{"compound": "SbP₂O₆F₂", "space_group": "P-3, trigonal", "method": "r²SCAN+rVV10", "ratio of bulk to shear moduli (K/G)": 1.31, "longitudinal wave velocity [km/s]": 3.92, "shear-wave speed c_s [km/s]": 2.41, "Debye sound velocity v_D [km/s]": 2.66, "T_Debye [K]": 331, "κ_ph,min [W/m-K]": 0.85}